Computed values

crystal  symmetry  case  theory  result
Zr4ZnGa  I422  Sn replacing Ga, 1 in 4  HSE06  D(E) averaged from about 0.4 eV below to about 0.4 eV above EF 0.783 states/eV per atom
LaRhGa3  I4mm  neutral Ga-on-Rh antisite, 25-atom cell  r2SCAN+D3(BJ)-ATM  D(E) averaged from about 0.4 eV below to about 0.4 eV above EF 0.462 states/eV per atom
La4Pt3Ag  Pmm2  Pb replacing Ag, 1 in 4  optB88-vdW  D(E) averaged from about 0.4 eV below to about 0.4 eV above EF 0.752 states/eV per atom
GaAl2N2As  P3m1  Hg substituting for Al (site 3 of 4), 1 in 16  r2SCAN  D(E) averaged from about 0.4 eV below to about 0.4 eV above EF 0.066 states/eV per atom
Ru7Ir3  P-6m2  -  HSE06  D(E) averaged from about 0.4 eV below to about 0.4 eV above EF 0.683 states/eV per atom
Pt6Cu3NiAl6  I4mm  -  r2SCAN  D(E) averaged from about 0.4 eV below to about 0.4 eV above EF 0.352 states/eV per atom; excess enthalpy over a mechanical mixture of P4mm Pt3Cu2Al3 and P4mm Pt3Ni2Al3 -17.05 meV atom⁻¹
CrB-type ScSi  -  Fe replacing Sc, 1 in 14  r2SCAN  D(E) averaged from about 0.4 eV below to about 0.4 eV above EF 0.484 states/eV per atom; DOS spin polarization near EF -3.42 %; total magnetic moment per cell 3.079 μB; maximum site-projected spin moment 3.028 μB
ZrZnInAl  Pmmm  neutral antisite In on the Al sublattice, 32-atom cell  PBEsol  D(E) averaged from about 0.4 eV below to about 0.4 eV above EF 0.275 states/eV per atom